DFT results

crystal & symmetry & system & theory & remark & E_vac − E_CBM [eV] \\
\hline
Y3BiO7 & P-1 & (010)-oriented surface, outermost layer 3 O, subsurface Y, from the bulk band edges & HSE & - & 4.00 \\
NiCoCr4S8 & F-43m & (110) surface, ending in NiCoCr2S4 over 2 S, from the bulk band edges & HSE & - & 5.00 \\
BaMnP2O7 & P-1 & (001)-oriented surface, outermost layer BaO, subsurface PO2, from the bulk band edges & HSE & - & 0.47 \\
magnesium ferrite (MgFe2O4) & Cmcm & (001)-oriented surface, outermost layer O, subsurface Fe, from the bulk band edges & r²SCAN+U & - & 4.97 \\
ZnB3O4(OH)3 & P21/c & (011)-oriented surface, outermost layer H (out of ZnH), subsurface half a plane of H, O, Zn (out of ZnH) and BO2H, from the bulk band edges & r²SCAN & - & 1.47 \\
magnesium dibromide (MgBr2) & P-3m1 & (10-10)-oriented surface, outermost layer Br, subsurface Mg, from the bulk band edges & HSE & - & 2.67 \\
half-Heusler TbNiSb & - & (111)-oriented surface, outermost layer Tb, subsurface Ni, from the bulk band edges & HSE & 4f levels left out & 2.71 \\
In2Se5 & I4/m & (100)-oriented surface, outermost layer 2 Se, subsurface In2Se, from the bulk band edges & r²SCAN+rVV10 & - & 4.78 \\